Calculated properties

We ran r²SCAN + Landauer transport on the C11b MoSi2(110) / about 10 Å of melt-quenched TiN / C11b MoSi2(110) junction (the lowest in energy of 3 small samples, listed from the bottom up, close-packed rows parallel) (remark: this method missed its lab check on sharp joins of pure metals; a learned potential made the glass; sensitive to the cell, as the crystal has few channels) and found that its specific resistance is 18.8 fΩ m², its mean electron reflection probability is 68.2 % and its Landauer conductance per area is 0.03624 ×10¹⁵ S/m².

When the fcc Rh(111) / 1 atomic plane of bcc Mo(110) / fcc Rh(111) junction (listed from the bottom up, matched at 6:5:6 surface cells, strained by up to 3%, each crystal's close-packed rows turned from the last one's by 19° then 19°, the two leads twinned) is calculated with PBEsol + Landauer transport (remark: the same calculation in r2SCAN missed its lab check on sharp joins of pure metals; an idealized interface; a layer is distorted or partly rebuilt), the specific resistance is 0.798 fΩ m², the mean electron reflection probability is 64.0 % and the Landauer conductance per area is 0.8019 ×10¹⁵ S/m².